GGA-PBEsol run on AgLiTe (#187) finished: computed VBM–CBM gap = 0.00 eV